DFT results

crystal  symmetry  system  theory  remark  surface energy [J/m²]
ScMn$_6$Si$_6$  P6/mmm, hexagonal  (11$\bar{2}$0) facet  DFT (r2SCAN)  -  1.93
Li$_3$InBi$_2$  I$\bar{4}$2d, tetragonal  (112) facet  r²SCAN+rVV10  may be polar  0.47
ZnBe$_3$Se$_4$  I$\bar{4}$2m, tetragonal  (102) facet  r²SCAN+rVV10  -  0.65
BaCaIr4  F-43m  (100) surface  DFT (r2SCAN)  -  1.11
PbS$_2$  P$\bar{3}$m1, trigonal  (11$\bar{2}$1) facet  r²SCAN+rVV10  -  0.31
Fe8Co3Ni  P-3m1  (10-11) surface  DFT (r2SCAN)  -  2.70
rutile SnO$_2$  P4$_2$/mnm, tetragonal  (310) facet  r²SCAN+rVV10  -  1.88
Sr$_2$AuSb  Fm$\bar{3}$m, cubic  (321) facet  r²SCAN+rVV10  -  0.74
ZnAs$_2$Cl$_2$  P2/m, monoclinic  (103) facet  r²SCAN+rVV10  -  0.39
KAuH$_3$  P4/mbm, tetragonal  (102) facet  r²SCAN+rVV10  -  0.33
PbS$_5$  P2$_1$/m, monoclinic  (10$\bar{2}$) facet  r²SCAN+rVV10  -  0.24
ZnAs$_2$Br$_2$  R$\bar{3}$m, rhombohedral  (0001) facet  r²SCAN+rVV10  -  0.12
Fe$_2$Co  I4/mmm, tetragonal  (116) facet  DFT (r2SCAN)  -  2.88
Nb$_4$NiGe  I422, tetragonal  (332) facet, NSP calculation  DFT (r2SCAN)  -  2.43
CaNi$_2$O$_4$  P2$_1$/m, monoclinic  (201) facet  DFT (r2SCAN)  -  0.87
La$_2$Pd$_{15}$Au$_2$  R$\bar{3}$m, rhombohedral  (01$\bar{1}$2) facet  DFT (r2SCAN)  -  1.48
Mg6GeSb  P4/nmm  (203) surface  r²SCAN+rVV10  -  0.76
TbNiC$_2$  Amm2, orthorhombic  (100) facet, NSP calculation  DFT (r2SCAN)  -  1.90
Nb2Ni  Fmmm  (010) surface, no spin  DFT (r2SCAN)  -  2.34
SOF$_2$  P2$_1$/c, monoclinic  (012) facet  r²SCAN+rVV10  -  0.14
Fe$_2$BeAs$_2$  P2$_1$/m, monoclinic  (011) facet  DFT (r2SCAN)  -  0.82
Sc3Hf2TaB12  P6/mmm  (30-34) surface  DFT (r2SCAN)  -  3.09
NOF3  P21/c  (101) surface  r²SCAN+rVV10  -  0.10
Sc$_3$Ru$_4$In  Im$\bar{3}$m, cubic  (321) facet  DFT (r2SCAN)  -  1.96
β-Mg$_3$As$_2$  -  (20$\bar{2}$1) facet  r²SCAN+rVV10  -  0.82
ScNb$_5$C$_6$  P$\bar{3}$m1, trigonal  (01$\bar{1}$4) facet  DFT (r2SCAN)  -  1.54
ScNiZn  Cmcm, orthorhombic  (041) facet, NSP calculation  DFT (r2SCAN)  -  1.65
Ba$_4$Pb$_3$Ti$_4$Nb$_4$O$_{24}$  P$\bar{4}$3m, cubic  (211) facet  DFT (r2SCAN)  -  1.11
NaCdBS$_3$  Cc, monoclinic  (001) facet  r²SCAN+rVV10  may be polar  0.44
Cs$_6$HgTl$_6$Ge$_6$  R$\bar{3}$, rhombohedral  (02$\bar{2}$1) facet  DFT (PBEsol)  -  0.25
Mg$_3$PdP$_2$  P$\bar{4}$m2, tetragonal  (112) facet  DFT (r2SCAN)  -  0.72
Zr$_3$Nb$_2$Ge$_3$  P6$_3$/mcm, hexagonal  (10$\bar{1}$1) facet  DFT (r2SCAN)  -  2.11